crystal & functional & remark & log10 of the bimolecular rate constant in cm³/(molecule·s) at 100 °C (high-pressure limit) & log10 of the bimolecular rate constant in cm³/(molecule·s) at 200 °C (high-pressure limit) & log10 of the bimolecular rate constant in cm³/(molecule·s) at 300 °C (high-pressure limit) & log10 of the bimolecular rate constant in cm³/(molecule·s) at 400 °C (high-pressure limit) \\
\hline
ligand-exchange pathway from VCl4 + Al(CH3)3 to V(CH3)Cl3 + Al(CH3)2Cl in the gas phase & transition-state theory with Eckart tunneling on ωB97M-V//ωB97X-D3(BJ) & not checked against measurements; part of the path wasn't followed, so the barrier may be higher; overstated, as the saddle lies below the reactants & -12.8 & -13.2 & -13.3 & -13.4 \\